DFT results

Calculations on a rhombohedral Hg₄ZnSe₅(112̄0) slab (R3m) (4.3 Å film) with RPBE yield an electron affinity of 3.41 eV.
With r²SCAN, we obtain for alpha-Sn (Fd-3m) a density of states within about 0.4 eV of the Fermi level of 0.065 states/eV per atom.
Calculations on monoclinic SnSi₅Ge₃C₃ (Cm) with GFN1-xTB (tight binding) yield a density of states within about 0.4 eV of the Fermi level of 0.117 states/eV per atom and an energy of mixing from SnSi5Ge6 and SnSi5C6 in the Cm structure of 166.9 meV/atom.
With PBEsol, we obtain for hexagonal molybdenum monocarbide (P6₃/mmc) a volume of 10.2 Å³/atom.
Calculations on rock-salt yttrium arsenide with AM05 yield a density of states within about 0.4 eV of the Fermi level of 0.120 states/eV per atom.
Calculations on a (001) film of Fe (about 14 Å thick, with Cu for the outermost Fe) with r²SCAN yield a density of states within about 0.2 eV of the Fermi level of 0.716 states/eV per atom, a spin polarisation near the Fermi level of -61.28 % and a largest spin moment on one atom of 2.738 μB.
With PBE, we obtain for an orthorhombic TiSnSe₄(110) slab (Imma) (7.8 Å film) a computed smallest direct gap of 0.281 eV.
With r²SCAN, we obtain for a rhombohedral CoAg(101̄0) slab (R3̄m) (3.9 Å film) (remark: doubtful: it includes the strain energy of another functional's geometry) a surface energy of 1.30 J/m2.